Computed values

formula; space group; theory; electron mean free path at room temperature [nm]
hexagonal Be2Zr2GeSi; P-6m2, hexagonal; phonons alone in PBEsol, at 300 K; 35.5
cubic OsMoTa2; Fm-3m, cubic; phonons alone in PBEsol, at 300 K; 28.6
hexagonal Ni2Ac2Br; P-6m2, hexagonal; phonons alone in PBEsol, at 300 K; 3.3
orthorhombic AlGaMo2B2; Amm2, orthorhombic; phonons alone in PBEsol, at 300 K; 11.3
hexagonal Zn3Cu2Ca; P6/mmm, hexagonal; phonons alone in PBEsol, at 300 K; 12.1
rhombohedral Al5Mo; R32, rhombohedral; phonons alone in PBEsol, at 300 K; 11.2
orthorhombic AgSrH; Cmcm, orthorhombic; phonons alone in PBEsol, at 300 K; 7.2
hexagonal NbScB4; P6/mmm, hexagonal; phonons alone in PBEsol, at 300 K; 26.0
hexagonal IrThSb; P6_3mc, hexagonal; phonons alone in r2SCAN, at 300 K; 7.0
NaCl-type thorium monoarsenide; -; phonons alone in PBEsol, at 300 K; 8.9
cubic InAgLi2; F-43m, cubic; phonons alone in PBEsol, at 300 K; 13.0
rhombohedral TaLuC2; R-3m, rhombohedral; phonons alone in PBEsol, at 300 K; 14.6
Ti4AlC2P; P-6m2; phonons alone in PBEsol, at 300 K; 6.3
tetragonal Co2LuB2; I4/mmm, tetragonal; phonons alone in PBEsol, at 300 K; 9.9
Ni3In2Ga; P-6m2; phonons alone in PBEsol, at 300 K; 14.6
rock-salt thorium mononitride; Fm-3m, cubic; phonons alone in r2SCAN, at 300 K; 4.6
trigonal Ni2CeRbAs2; P-3m1, trigonal; phonons alone in PBEsol, at 300 K; 9.9
CaThB2N2; Amm2; phonons alone in PBEsol, at 300 K; 5.7
hexagonal Au2Sr2GeSi; P-6m2, hexagonal; phonons alone in PBEsol, at 300 K; 5.2
rhombohedral CuRhH2; R-3m, rhombohedral; phonons alone in PBEsol, at 300 K; 7.4
trigonal Zr2CCl2; P-3m1, trigonal; phonons alone in PBEsol, at 300 K; 8.8
hexagonal NiLaP; P6_3/mmc, hexagonal; phonons alone in PBEsol, at 300 K; 7.9
hexagonal Pt2OsLi; P-6m2, hexagonal; phonons alone in PBEsol, at 300 K; 8.5
tetragonal HfSiS; P4/nmm, tetragonal; phonons alone in PBEsol, at 300 K; 22.0
tetragonal Th2Sb2AsSe; P4mm, tetragonal; phonons alone in PBEsol, at 300 K; 16.1
LiPd2CuH; P4/mmm; phonons alone in PBEsol, at 300 K; 21.9
Pd4Cu3Zn; Im-3m; phonons alone in PBEsol, at 300 K; 52.5
Ag6CdSb; Pmm2; phonons alone in PBEsol, at 300 K; 13.9
trigonal PtPd2Li3; P-3m1, trigonal; phonons alone in PBEsol, at 300 K; 28.3
ScAu4; I4/m; phonons alone in PBEsol, at 300 K; 19.0
hexagonal Be3Li2Si; P6_3/mmc, hexagonal; phonons alone in PBEsol, at 300 K; 31.7
TiGePo; P4/nmm; phonons alone in PBEsol, at 300 K; 12.7